## Fe5Pt2PdNi2 (110) [P4/mmm], 7.4 Å thick film
DFT (PBEsol) results
γ_surf: 2.44 J/m2

## TaRh2Al [I4/mmm], neutral aluminum-on-rhodium antisite (Al_{Rh}), 32-atom host supercell, chemical potentials taken from the elemental phases
PET-OMat-S (machine-learned potential) results
formation energy: 1.47 eV

## Hf3Ta2Ga3 [P-31m], neutral gallium vacancy defect (Vac_{Ga}), 48-atom host supercell, chemical potentials taken from the elemental phases
PET-OMat-S (machine-learned potential) results
formation energy: 3.04 eV

## Y4IrTe3 [Cmmm], neutral Y vacancy (next to 1 Ir and 5 Te), 32-atom cell, from the pure elements
optB88-vdW results
remark: doubtful: it includes the strain energy of another functional's geometry
formation energy: 1.80 eV

## ScPtGa [P-6m2], Mg substituting for Sc, 1 in 12
r²SCAN+SOC results
remark: doubtful: it includes the strain energy of another functional's geometry
energy of substitution: 1.34 eV

## LaNiSiN [P4/nmm], oxygen-on-nitrogen substitution (O_{N}), 1/8 substitution
DFT (r2SCAN) results
average DOS within approximately ±0.4 eV of the Fermi level: 0.438 states/eV per atom

## NiAu2In, (100) film, about 8 Å thick ({110} on the underlying tetragonal axes), with Al for the outermost In
DFT (r2SCAN) results
remark: doubtful
average DOS within approximately ±0.2 eV of the Fermi level: 0.424 states/eV per atom

## HfNb2VN4 (11-20) [P3m1], 4.4 Å thick film
PET-OMat-S (machine-learned potential) results
γ_surf: 2.02 J/m2

## Hf3AlN2 [P63/mmc], Zn substituting for Al, 1 in 8
DFT (r2SCAN) results
average DOS within approximately ±0.4 eV of the Fermi level: 0.374 states/eV per atom

## SrAu2Sn2 [P4/nmm], (100) surface, 7.0 Å film
DFT (r2SCAN) results
mean nearest-neighbor separation: 2.884 Å
film thickness (nucleus to nucleus): 5.291 Å
minimum interatomic distance: 2.705 Å

## CuAlSTe [Cc], arsenic-on-tellurium substitution (As_{Te}), 1/10 substitution
hybrid DFT (HSE06) results
computed largest gap near EF: 1.896 eV
computed ε(lowest unoccupied) − ε(highest occupied): 0.385 eV
total magnetic moment per cell: 1 μ_B
largest single-site spin moment (m_max): 0.218 μ_B

## manganese aluminum germanide [Pnma], neutral manganese-on-germanium antisite (Mn_{Ge}), 24-atom host supercell, chemical potentials taken from the elemental phases
DFT (r2SCAN) results
remark: doubtful: the cells may be in different spin or electronic states, so their differences needn't come from the stated change
formation energy: 0.98 eV

## MgSnO2 [Pmm2], Ge substituting for Sn (site 1 of 2), 1 in 6
r²SCAN+rVV10 results
energy of substitution: 0.57 eV

## Ta2NbWS8 [Pmm2]
DFT (LDA) results
average DOS within approximately ±0.4 eV of the Fermi level: 0.551 states/eV per atom

## In3Au6BiSb2 [Cm]
hybrid DFT (HSE06) results
average DOS within approximately ±0.4 eV of the Fermi level: 0.296 states/eV per atom

## CaMgS2O8 [P-3m1]
DFT (PBEsol) results
stiffness matrix element C44: 39.75 GPa
isotropic Poisson ratio (VRH): 0.288
polycrystalline P-wave velocity: 6.773 km/s
shear sound speed (polycrystalline): 3.694 km/s
θD from elastic constants: 531.2 K